Computed values

With r2SCAN+rVV10, we obtain for P63mc CdSe(10-10) on P-4m2 HgCdTe2(100) [zincblende (110)] an ideal work of separation of 0.261 J/m^2, a shortest interatomic distance across the interface of 2.80 Å and an interfacial dipole of 0.466 eV. Calculations on the IrO$_{2}$ (101) (P4$_{2}$/mnm)/LaAlO$_{3}$ (10$\bar{1}$1) (R$\bar{3}$c) interface, fit 3 with r2SCAN+rVV10 yield a shortest interatomic distance across the interface of 2.02 Å and an interfacial dipole of 2.15 eV. With r2SCAN+rVV10 with HSE06 band edges, we obtain for HfSiO$_{4}$ (110) (I4$_{1}$/amd)/AgLaOS (001) (P4/nmm) a valence-band offset (HfSiO$_{4}$ minus AgLaOS) of -4.87 eV and a conduction-band offset (HfSiO$_{4}$ minus AgLaOS) of 0.0220 eV. With r2SCAN+rVV10, we obtain for V (110)/Hf-terminated SrHfO$_{3}$ (010) (orthorhombic perovskite type) an interfacial distance of 1.45 Å. Calculations on the Ir$_{3}$Si (001) (I4/mcm)/Lu$_{2}$O$_{3}$ (100) (Ia$\bar{3}$) interface with r2SCAN+rVV10 yield a shortest interatomic distance across the interface of 1.63 Å and an interfacial dipole of 0.449 eV. Calculations on the NaI (110) (Fm$\bar{3}$m)/GaAs (110) (F$\bar{4}$3m) interface with r2SCAN+rVV10 yield an ideal work of separation of 0.259 J/m^2, a shortest interatomic distance across the interface of 2.78 Å and an interfacial dipole of -0.415 eV. Calculations on LiNi$_{4}$Zn$_{8}$ [I4/mmm, #139] with DFT (r2SCAN) yield a compression modulus of 106 GPa. Calculations on Fm-3m GeTe(100) on Fd-3m Ge(100) with r2SCAN+rVV10 with HSE06 band edges yield a valence-band offset (GeTe minus Ge) of 0.538 eV and a conduction-band offset (GeTe minus Ge) of 0.148 eV. With r2SCAN+rVV10, we obtain for the CaO$_{2}$ (001) (I4/mmm)/CsCuO (100) (Cmcm) interface an ideal work of separation of 0.549 J/m^2, a shortest interatomic distance across the interface of 2.34 Å and an interfacial dipole of 0.961 eV. With r2SCAN+rVV10, we obtain for Pt$_{3}$Sn (111)/TiN (110) (rock salt type) an interfacial distance of 2.24 Å. With r2SCAN+rVV10, we obtain for the Ni$_{3}$C (11$\bar{2}$3) (R$\bar{3}$c)/Ta$_{2}$Ni (211) (I4/mcm) interface an ideal work of separation of 5.75 J/m^2, a shortest interatomic distance across the interface of 2.04 Å and a V$_{CPD}$ of 0.826 eV. Calculations on LaScO$_{3}$ (001) (Pnma)/BaZrO$_{3}$ (110) (Pm$\bar{3}$m) with r2SCAN+rVV10 with HSE06 band edges yield a valence-band offset (LaScO$_{3}$ minus BaZrO$_{3}$) of 0.159 eV and a conduction-band offset (LaScO$_{3}$ minus BaZrO$_{3}$) of 1.32 eV. With r2SCAN+rVV10 with HSE06 band edges, we obtain for Rb$_{2}$O (111) (Fm$\bar{3}$m)/Sb$_{2}$Se$_{3}$ (100) (Pnma) a valence-band offset (Rb$_{2}$O minus Sb$_{2}$Se$_{3}$) of 0.605 eV and a conduction-band offset (Rb$_{2}$O minus Sb$_{2}$Se$_{3}$) of 2.01 eV. With r2SCAN+rVV10, we obtain for the Al (100) (Fm$\bar{3}$m)/CuInSe$_{2}$ (110) (I$\bar{4}$2d) interface, fit 2 (remark: this method failed a lab check: work of separation) an ideal work of separation of 0.804 J/m^2. With HSE06+SOC, we obtain for the Al$_{0.3125}$Ga$_{0.6875}$As$_{0.8125}$Sb$_{0.1875}$/GaAs$_{1-x}$Sb$_{x}$ (x = 0.5625) heterojunction, (001) orientation, at the in-plane lattice constant of InP a conduction-band offset (GaAs$_{0.4375}$Sb$_{0.5625}$ minus Al$_{0.3125}$Ga$_{0.6875}$As$_{0.8125}$Sb$_{0.1875}$) of -0.0443 eV, a valence-band offset (Al$_{0.3125}$Ga$_{0.6875}$As$_{0.8125}$Sb$_{0.1875}$ minus GaAs$_{0.4375}$Sb$_{0.5625}$) of -0.338 eV, a calculated band gap E$_{g}$ of Al$_{0.3125}$Ga$_{0.6875}$As$_{0.8125}$Sb$_{0.1875}$ of 1.07 eV and a calculated band gap E$_{g}$ of GaAs$_{0.4375}$Sb$_{0.5625}$ of 0.693 eV. Calculations on the Si$_{1-x}$Ge$_{x}$ (x = 0.1875)/Si$_{1-x}$Ge$_{x}$ (x = 0.96875) heterojunction, (001) orientation, at the in-plane lattice constant of Si with HSE06+SOC yield a conduction-band offset (Si$_{0.03125}$Ge$_{0.96875}$ minus Si$_{0.8125}$Ge$_{0.1875}$) of 0.320 eV, a valence-band offset (Si$_{0.8125}$Ge$_{0.1875}$ minus Si$_{0.03125}$Ge$_{0.96875}$) of -0.818 eV, a calculated band gap E$_{g}$ of Si$_{0.8125}$Ge$_{0.1875}$ of 0.980 eV and a calculated band gap E$_{g}$ of Si$_{0.03125}$Ge$_{0.96875}$ of 0.483 eV.